Calculated properties

Task: estimate the DFT (r2SCAN) result for BaSrLa2Mg2As2O12 in P42/nnm, tetragonal.
Answer: formation energy per atom -2.8 eV/atom

Task: estimate the DFT (r2SCAN) result for Ti3Mo2Ru2 in R-3m, rhombohedral.
Answer: mean atomic volume 15 Å3/atom

Task: estimate the r2SCAN+rVV10 result for Ba6AgS5 in P-3m1, trigonal.
Answer: volumetric mass density 4.51 g/cm^3, signed distance to the hull of all other phases (positive above) 54 meV atom⁻¹, atomization energy per atom 4.69 eV/atom and total DOS at the Fermi energy 0.41 per eV per atom

Task: estimate the DFT (r2SCAN) result for NbV7O20 in P1, triclinic.
Answer: mean atomic volume 15 Å3/atom

Task: estimate the DFT (r2SCAN) result for Co3Pt in Pm-3m.
Answer: mean atomic volume 12 Å3/atom

Q: What does an optimally tuned hybrid (PBE-based, with a spin-orbit correction) give for K2SbOF5 in P31, trigonal?
A: The calculated Eg^dir − Eg (optimally tuned hybrid) is 0.00 eV.

Task: estimate the an independent-particle absorption spectrum (r2SCAN, shifted to HSE06's gap) result for Cs4GeSiAs4 in I222, orthorhombic (gap: HSE06, wavelength: 589, thickness: 500).
Answer: calculated offset of the absorption edge above Eg 0.55 eV, 589 nm refractive index 2.98 and birefringence at 589 nm 0.718

Q: What does DFT (r2SCAN) give for HfCd in P-3m1, trigonal?
A: The total magnetic moment per atom is 0.0 μ_B/atom.

Q: What does r2SCANh give for Ag3SBr in Cm, monoclinic (spin polarisation off)?
A: The mean atomic volume is 22 Å3/atom.

Task: estimate the HSE06 with spin-orbit coupling result for K4Pd3S2 in P-3m1, trigonal.
Answer: difference between the direct and fundamental band gaps (HSE06+SOC) 0.00 eV and spin–orbit lowering of the HSE06 gap Eg 0.00 eV

Task: estimate the r2SCAN+rVV10 result for Mg2ThTe4 in Pnma, orthorhombic.
Answer: shear modulus G 22 GPa and Young's modulus E 58 GPa

Q: What does DFT (r2SCAN) give for the (0001) surface of Zr5C4O in R-3m?
A: The workfunction is 4.0 eV.